DFT results

compound & space group & theory & d ln μ/d ln V of the magnetic moment μ & incompressibility K [GPa] \\
\hline
RhFe4 & I4/m & r²SCAN & 0.48 & 191 \\
Sc4AuC2S & P-6m2 & r²SCAN & 2.14 & 121 \\
AuMn2N & P2_1/m & r²SCAN & 0.53 & 127 \\
Cr5VSi2 & P-4m2 & r²SCAN & 15.7 & 171 \\
Hf3Co2Au3 & P-62m & r²SCAN & 3.93 & 160 \\
Ag5Ni3 & Cmmm & r²SCAN & 3.38 & 127 \\
Zn11MnLa & C2/m & r²SCAN & 0.48 & 85.6 \\
Ir2Fe3 & C2/m & r²SCAN & 0.79 & 221 \\
CuFe3Zr3Ge2 & P-62m & r²SCAN & 0.76 & 137 \\
AlInCr4C2 & P-6m2 & r²SCAN & 1.48 & 122 \\
MnFeTiP3O12 & R3c & r2SCAN+U & 0.07 & 141 \\
PdSr2Ba6 & Fm-3m & r²SCAN & -0.30 & 10.3 \\